- near-interface Si dangling bond (back bonds: 2 Si, 1 O) in HfO2 on Si(001), 0.6 Å into the Si from interface 2, the lower (001) face of Si against HfO2, total charge 0, reaction: among the atoms of Si• + HF, a step that breaks Hf-F and O-Hf and forms Si-F: RPBE + transition-state theory with a kT/h prefactor (remark: one path at one site in one model; a more direct path may be much lower; the reactants have a lower arrangement; not checked against measurements) log10 of the forward rate per second at 125 °C 7.0, log10 of the forward rate per second at 400 °C 9.6